Simulation summary

r2SCAN gives an extra Mg atom in amorphous SiOCN with 11% H (charge +2, Fermi level at mid-gap, mean over cells' lowest sites) (remark: not checked against measurements; the glass is a bond-switching model) a solution energy relative to bulk Mg of 0.60 eV and an E_sol (ref. free Mg atom) of -1.11 eV.

LAK on r²SCAN geometries gives an H atom (neighbours Ga at 1.69 Å (which has 3 O), Zn at 1.85 Å (3 O), Zn at 1.92 Å (3 O); nearest O at 2.55 and 2.73 Å) at an O vacancy with one H 3.4 Å away (charge 0; as H on metal; the missing O was bonded to 1 Ga and 3 Zn; the metals nearest to the vacant site are Zn at 1.8 Å, Ga at 1.8 Å, Zn at 2.9 Å, Zn at 3.4 Å and Zn at 3.4 Å) in amorphous phase of In-Ga-Zn-O with 1:1:2 cation stoichiometry (remark: a learned potential made the glass; this form is never the stable one in HSE06) a Ns↑ − Ns↓ in the atom's PAW sphere of 0.001 electrons.

ωB97M-V/SMD//B3LYP-D4 predicts that the aqueous cleavage of the Ti-O bond of TiF3-OSi(OH)3 (a cluster model of a silicate of Ti) by HCl (3 further explicit waters, etchant at 1 mol/L, its parts already together, a path on which the metal first binds the new group) (remark: this method missed its lab check; rough, as its top isn't a saddle; the metal has fewer neighbors than in many solids, so may react far more easily than its film; the metal may hold too few waters; ωB97M-V's barriers on metals are below measured ones; forms with a further bridge, which can be much lower, were left out) has a gas-phase ΔEel part of the activation Gibbs energy at 25 °C of 83.3 kJ/mol, a solvation contribution to the Gibbs free energy of activation (implicit solvent, 25 °C) of -31.9 kJ/mol, a ZPE contribution to ΔG‡ at 25 °C of -5.3 kJ/mol, a thermal enthalpy component of the free energy barrier at 25 °C of 1.5 kJ/mol and a ΔG‡ − ΔH‡ at 25 °C (entropic term, −TΔS‡) of -4.5 kJ/mol.

r2SCAN predicts that a Ga atom (neighbours O at 1.78, 1.83, 1.85 and 1.95 Å; nearest metal Ga at 3.00 Å; 3.45 Å from the defect) at interstitial H (charge +1; as a hydroxyl; nearest metals In at 2.6 Å, In at 2.6 Å, In at 2.6 Å, Zn at 2.7 Å and Zn at 3.0 Å) in non-crystalline InGaZnO4 formed by cooling at 3 kelvin per picosecond (remark: not checked against measurements; a learned potential made the glass; without the cell's charged background, about 0.2 eV higher per unit of positive charge; with the core hole its sign may differ) has an initial-state Ga 1s binding energy relative to the average for gallium in the defect-free film of 0.17 eV and a defect-induced initial-state shift in the Ga 1s binding energy of the same atom of 0.43 eV.

r2SCAN gives B transport along the (10-13)/[1-210] symmetric tilt grain boundary in hexagonal close-packed Ru (remark: this method missed its lab check) an activation energy for diffusion along [1-210] (including any defect formation energy) of 2.27 eV, an activation energy for diffusion along [30-3-2] (including any defect formation energy) of 3.46 eV, an activation energy difference relative to bulk diffusion, along the easiest direction of 0.52 eV and an Ea,gb(min) − Ea,bulk + ΔE_seg of -1.46 eV.

r2SCAN predicts that Ni_Ga in CuAu-ordered Ga0.5Al0.5As (alloy with ordered site occupancies) has a nearest-neighbour Ni–As distance, charge state 0 of 2.36 Å, a displacement of Ni from the lattice site in charge state 0 of 0.04 Å, a nearest-neighbour Ni–As distance, charge state -1 of 2.35 Å, a displacement of Ni from the lattice site in charge state -1 of 0.10 Å, a nearest-neighbour Ni–As distance, charge state -2 of 2.33 Å and a displacement of Ni from the lattice site in charge state -2 of 0.05 Å.

r²SCAN+rVV10 predicts that a single Sb adatom on the hydroxylated (0001) surface of α-Al2O3, 15.3 bridging OH groups per square nanometre (no reaction with the surface) (remark: this method missed its lab check) has an adsorption energy relative to the isolated gas-phase atom (positive = exothermic) of 0.45 eV.

rev-vdW-DF2 gives the elementary step SiH3Cl* → SiH2Cl* + H* on CoSi2(111) (Si termination) with N,N'-diisopropylacetamidinate pre-adsorbed at 1.3 per nm² (1.49 nm² cell, iPr-amd: N,N'-diisopropylacetamidinate) (remark: this method missed its lab check on clean surfaces' barriers; DFT didn't follow the whole path) an activation energy from the adsorbed reactant of 0.57 eV and an Ea,rev (from separately adsorbed products) of 1.53 eV.

r²SCAN+rVV10 predicts that the band of the Hf-N stretch of NH bonded to Hf and Si (one mode per cell) at the reacting site after the step N-H* + Hf(NEtMe)4 → N-Hf(NEtMe)3* + HNEtMe on Si(100)-(2×1) with 0.5 ML NH2 and 0.5 ML H (one of each on every dimer, NH2 all on one side of the row) (cell area 1.2 nm²) (remark: the product may have lower forms) has an average length of the stretching bonds of 2.116 Å and a Cartesian interatomic force constant along the bond of 10.7 eV/Å².

RPBE on r²SCAN geometries gives Ga_i in orthorhombic Mo2C (No. 60) (remark: not checked against measurements) a solution energy of Ga relative to bulk Ga of 4.63 eV.

r2SCAN predicts that one impact of a neutral 15 eV Ar atom on clean MgO(100) surface (0° incidence, targeted 0.1 Å from the highest atom, which is O, passing 0.09 Å from O level with the top and 0.10 Å from Mg 2.1 Å under the top, 0 K slab, when the force on the projectile peaks) (remark: not checked against measurements; one trajectory, not a mean) has a potential energy referenced to the undisturbed surface and a distant projectile of 6.10 eV.

r2SCAN gives V_Se in zinc-blende ZnSe (No. 216) (total spin moment of 0 μB in the +2 charge state and 1 μB in the +1 charge state) (remark: one charge is never the lowest (negative U); one vibration describes it poorly; from an extrapolated curve; such values missed their lab check) a Huang–Rhys factor on the q = +1 potential energy surface, starting from the q = +2 structure of 69.

rev-vdW-DF2 predicts that an ordered monolayer of the phosphonic acid C12H24F3O3P (R-PO(OH)2 → RPO3H* + ½ H2, R = 12,12,12-trifluorododecyl) on clean Ag(111) single-crystal surface (packing density 3.97 molecules/nm², 2 per supercell) (remark: this kind of calculation missed its lab check; such tilts were far too large) has an average chain tilt angle with respect to the surface normal of 44 deg.

r²SCAN on HSE06 geometries gives Au_Ge in argutite (GeO2) (charge 0, spin 1/2, about C2h symmetry, nucleus: Au with 6 O at 1.96 to 2.10 Å, part of the defect and with the most spin) a Voronoi spin population of the atom of 0.433 electrons.

rev-vdW-DF2 predicts that (CH3)2NNH2 adsorbed on Ir(111) already carrying 2.9 PF3 adsorbates per square nanometre (surface cell area 1.03 nm²) has a shortest N–Ir bond length between adsorbate and surface of 2.15 Å, a d_max(C-N) within the adsorbate of 1.49 Å and an internal N-N bond length of the adsorbate of 1.50 Å.

PBEsol at r²SCAN's lattice gives the C_B–H_i pair in cubic BN (charge state 0, C_3v symmetry) a C–H bond length at the defect of 1.104 Å.